Ga3Co2Mg2 (C2/m), -2% biaxial strain in the (001) plane / PET-OMat-S (machine-learned potential) / energy relative to the unstrained cell 4.881 meV/atom / mean in-plane stress, positive in tension -2.569 GPa
Fe5Ir4 (I4/mmm) / PET-OMat-S (machine-learned potential) (remark: not the ground state; without LO-TO splitting) / top optical phonon 249 cm-1